{"formula": "cubic CoSi2", "sg": "Fm-3m, No. 225", "case": "Os_i diffusion", "xc": "r2SCAN meta-GGA", "QTAIM charge of Os in the ground-state configuration [e]": -1.36, "local magnetic moment on Os in the most stable configuration [μB]": 0, "relaxation volume Ω_rel of the lowest-energy state [Å3]": 9.9, "shortest Os-Si distance in the lowest-energy state [Å]": 2.45, "shortest Os-Co distance in the lowest-energy state [Å]": 2.64}
{"formula": "layered hexagonal (held flat) AlN with Mg on 12.5% of the cation sites and Zr on 12.5% of the cation sites, with the dopants confined to every second basal plane", "case": "stress-free, Al36Mg6Zr6N48 cell", "xc": "r2SCAN meta-GGA", "remark": "not checked against measurements", "energy relative to the wurtzite phase [meV per formula unit]": 162.5}
{"formula": "third transition state in the aqueous oxidation of the Si-Si bond of SiH2(OH)-SiH3 (a cluster model of silicon) by H2O2 with F⁻", "case": "3 further explicit waters, etchant at 1 mol/L, its parts already together, multistep oxidation; at this point: Si-O forms, Si-Si breaks, O-O breaks and H transfer", "xc": "B3LYP-D4/C-PCM", "Si-Si bond distance (bond to the leaving group) [Å]": 2.473, "unsigned wavenumber of the imaginary mode [cm^-1]": 386}
{"formula": "reaction Ru(Me-amd)2(CO)2* → Ru(Me-amd)2(CO)* + CO* on Ru(10-15) precovered with 5.9 NH per nm²", "case": "1.69 nm² cell, Me-amd: N,N'-dimethylacetamidinate", "xc": "harmonic transition-state theory on optB88-vdW//rev-vdW-DF2", "remark": "the same calculation in rev-vdW-DF2 missed its lab check on clean surfaces' barriers; the layer rearranges into a higher form than its reference, and a lower one may exist; the search may have missed a lower arrangement of the layer; may be too fast, as any rise to the separated fragments isn't counted", "decadic logarithm of the forward rate coefficient in s⁻¹ at 200 °C": 9.1, "decadic logarithm of the forward rate coefficient in s⁻¹ at 300 °C": 9.7, "decadic logarithm of the forward rate coefficient in s⁻¹ at 400 °C": 10.2}
{"formula": "α-Al2O3", "sg": "R-3c", "case": "C on Al's site next to a vacancy of O, net spin 1 μB at charge +2 and 0 μB at charge +1", "xc": "HISS", "remark": "one charge is never the lowest (negative U); a lower electronic state was found; such values missed their lab check", "photon energy of vertical emission on electron capture at charge +2, if radiative [eV]": 2.52, "vertical optical transition energy for electron ionization at q = +1 [eV]": 8.76, "vertical emission energy for radiative capture of a hole by the defect in charge state +1 [eV]": 0.69, "vertical photoionisation energy for hole release from charge state +2 [eV]": 6.93}
{"formula": "the gas-phase dissociative electron attachment e⁻ + CoCp(vtms) → CoCp⁻ + SiMe3(vinyl)", "case": "vtms: vinyltrimethylsilane", "xc": "PBE0-D3(BJ)//ωB97X-D3(BJ)", "remark": "not checked against measurements; a structure keeps a stray imaginary mode", "thermodynamic energy threshold E_thr at 0 K [eV]": 1.23}
{"formula": "F/NH-terminated a-Si3N4 (4.3 F/nm², 4.3 NH/nm²)", "case": "etch step (*N)2(*NH)SiF + HF(g) → (*N)(*NH)SiF2 + *NH (HF breaking the Si-N back bond (to *N)), at the Si that starts bonded to F at 1.59, N at 1.69, N at 1.80 and N at 1.84 Å, whose 1.80 Å bond breaks, 1.16 nm² cell", "xc": "rev-vdW-DF2//r2SCAN+rVV10", "remark": "not checked against measurements; a ligand bridges two atoms, which the equation doesn't show; its edge-sharing tetrahedra may be unusually reactive; one patch of a glass that a learned potential made; one site of one small amorphous model; the surface is metastable, as it has a lower form", "energy change on forming the product from the separated reactants [eV]": -0.09}
{"formula": "gaseous Ti(NEt2)2", "case": "name: bis(diethylamido)titanium", "xc": "binary-encounter-Bethe (BEB) theory on G0W0 levels//ωB97X-D3(BJ)", "remark": "not checked against measurements", "electron-impact TICS at 8 eV [Å²]": 0.545, "electron-impact TICS at 10 eV [Å²]": 1.76, "electron-impact TICS at 12 eV [Å²]": 3.17, "electron-impact TICS at 15 eV [Å²]": 6.82, "electron-impact TICS at 20 eV [Å²]": 14.3, "electron-impact TICS at 30 eV [Å²]": 24.9}
{"formula": "gaseous Si(OH)2(OEt)2", "case": "name: diethoxydihydroxysilane", "xc": "binary-encounter-Bethe (BEB) theory on G0W0 levels//ωB97X-D3(BJ)", "remark": "not checked against measurements", "electron-impact TICS at 12 eV [Å²]": 0.221, "electron-impact TICS at 15 eV [Å²]": 1.84, "electron-impact TICS at 20 eV [Å²]": 6.20, "electron-impact TICS at 30 eV [Å²]": 13.2, "electron-impact TICS at 50 eV [Å²]": 19.5, "electron-impact TICS at 70 eV [Å²]": 21.3}
{"formula": "cubic Nb3Al", "sg": "Pm-3n, No. 223", "case": "freestanding nanowire (growth direction [110], diameter 0.86 nm), 24 atoms per repeat, as Al6Nb18", "xc": "r2SCAN meta-GGA", "remark": "magnetic here, unlike the bulk, perhaps spuriously", "mean relative bond-length change Δd/d0 on relaxing the ideal bulk-truncated structure [%]": -3.3, "largest center-to-center distance between atoms across the nanowire [Å]": 7.5}
{"formula": "OH-terminated amorphous SiO2 (4.1 OH nm⁻²)", "case": "band of the O-H stretch of hydrogen-bonded OH bonded to Si (the higher in wavenumber of 2 such; one mode per cell) at the reacting site before the step O-H* + SiMe3(OMe) → O-SiMe2(OMe)* + CH4, 1.5 nm² cell", "xc": "r2SCAN+rVV10", "remark": "one small patch, and a learned potential made the glass", "mean length of the bonds involved in the stretch [Å]": 0.972, "interatomic force constant along the bond axis, from the Cartesian Hessian [eV/Å²]": 44.3, "H-bond length d(H···O) [Å]": 1.89}
{"formula": "cubic AlAs", "sg": "F-43m, No. 216", "case": "Al recoil, bonded to 4 As, 144-atom cell at 0 K, kicked about 3° off [-1-1-1], 68° from pointing at a bonded neighbour, on a line that passes 2.1 Å from the As atom 4.2 Å ahead, one trajectory after a recoil of 9.09 eV", "xc": "r2SCAN molecular dynamics", "PKA kinetic energy at t = 405.35 fs [eV]": 0.21}
{"formula": "gaseous BH(tBu)2", "case": "name: bis(tert-butyl)borane", "xc": "binary-encounter-Bethe (BEB) theory on G0W0 levels//ωB97X-D3(BJ)", "remark": "not checked against measurements", "electron-impact TICS at 70 eV [Å²]": 26.3, "electron-impact TICS at 100 eV [Å²]": 25.4, "electron-impact TICS at 200 eV [Å²]": 19.8, "electron-impact TICS at 500 eV [Å²]": 11.5, "electron-impact TICS at 1000 eV [Å²]": 6.90}
{"formula": "amorphous InGaZnO_x (In/Ga/Zn molar ratio 1/1/2)", "case": "In atom (neighbours O at 2.08, 2.11, 2.17, 2.18, 2.26 and 2.28 Å; nearest metal In at 3.09 Å; 2.71 Å from the defect) at interstitial H (charge +1; as a hydroxyl; nearest metals In at 2.7 Å, In at 2.8 Å, Zn at 2.9 Å, Zn at 2.9 Å and Ga at 3.1 Å)", "xc": "LAK ΔSCF on r2SCAN geometries", "remark": "not checked against measurements; a learned potential made the glass; without the cell's charged background, about 0.2 eV higher per unit of positive charge", "In 3d core-level binding energy shift relative to the In average in the defect-free film [eV]": -0.29}
{"formula": "Cl_i in a-In-Ga-Zn-O (In:Ga:Zn = 2:1:2)", "case": "at a site where it rests at charge -1 as a chloride ion, with Cl bonded to Zn at 2.36 Å, Zn at 2.46 Å, In at 2.64 Å, Fermi level at the conduction band minimum, against ½Cl2", "xc": "HSE06 hybrid DFT", "remark": "a learned potential made the glass; not checked against measurements; one site in one model", "formation energy at charge -1 [eV]": -0.24}
{"formula": "Ga on Al's site near the interface of Al2O3 on GaN(0001)", "case": "4.8 Å into the amorphous Al2O3 from interface 1, the Ga face, (0001), of GaN against Al2O3, at a site bonded to 4 O", "xc": "TASK", "remark": "one site in one model; a metastable level in HSE06; the same calculation in HSE06 missed its lab check", "Et − Ev (-1/-2), GaN [eV]": 2.95}